{"compound": "Nb₆AlMg₂C₃", "space_group": "Cm", "method": "GGA-PBEsol", "remark": "doubtful: it relaxed to a cell whose proportions differ from the given one's by over 8%", "density of states within about 0.4 eV of the Fermi energy [states/eV per atom]": 0.466, "Hill shear modulus [GPa]": 96.84, "Hill-averaged Young's modulus [GPa]": 238.2, "highest Γ-point phonon frequency of the simulation cell [1/cm]": 662.2, "mixing energy relative to MgNb₂C and AlNb₂C in the R3m structure [meV atom⁻¹]": 0.902, "Hill-averaged Poisson ratio": 0.230}
{"compound": "Al₅NiPt₂CuCo", "space_group": "Amm2", "method": "GGA-PBEsol", "density of states within about 0.4 eV of the Fermi energy [states/eV per atom]": 0.408, "spin polarisation near the Fermi level [%]": -4.21, "Hill shear modulus [GPa]": 42.73, "Hill-averaged Young's modulus [GPa]": 118.5, "highest Γ-point phonon frequency of the simulation cell [1/cm]": 360.7, "largest single-site spin moment (m_max) [Bohr magnetons]": 0.358}
{"compound": "A15 PtNb₃", "system": "substitutional W on the Nb site (W_Nb), 1 in 24", "method": "HSE", "density of states within about 0.4 eV of the Fermi energy [states/eV per atom]": 0.860}
{"compound": "Zn₃MgSr₄", "space_group": "I4/mmm", "method": "MS-B86bl", "density of states within about 0.4 eV of the Fermi energy [states/eV per atom]": 0.770}
{"compound": "hexagonal CoMnGe", "space_group": "P6₃/mmc", "system": "substitutional Pb on the Mn site (Pb_Mn), 1 in 12", "method": "HISS", "density of states within about 0.4 eV of the Fermi energy [states/eV per atom]": 0.293, "spin polarisation near the Fermi level [%]": -6.62, "net spin magnetic moment per cell [Bohr magnetons]": 56.81, "largest single-site spin moment (m_max) [Bohr magnetons]": 4.273}
{"compound": "NbZr₂Hf₂S₁₀", "space_group": "P3m1", "method": "r²SCAN", "density of states within about 0.4 eV of the Fermi energy [states/eV per atom]": 0.198}
{"compound": "CuO", "space_group": "I4/m", "system": "neutral Cu vacancy, 32-atom cell", "method": "HSE", "density of states within about 0.4 eV of the Fermi energy [states/eV per atom]": 0.346}
{"compound": "BiInAu₃Sb", "space_group": "Amm2", "method": "rSCAN", "density of states within about 0.4 eV of the Fermi energy [states/eV per atom]": 0.350}